CoGaAl2 (P63cm) by DFT (r2SCAN) => formation enthalpy -0.27 eV/atom